crystal & symmetry & case & theory & density of electronic states g(E) within roughly 0.2 eV on either side of the Fermi level [states/eV per atom] & spin polarisation near the Fermi level [%] & maximum local spin moment [μ_B] \\
\hline
dicobalt boride & I4/mcm, no. 140 & (100) surface, 7.4 Å thick film & HISS & 0.079 & 98.25 & 1.822 \\
Ru$_{2}$CoCuAl$_{4}$ & - & slab cut parallel to the (110) plane, thickness ~8 Å, Ir replacing the outermost Al atoms & LDA & 0.919 & -13.09 & 1.045 \\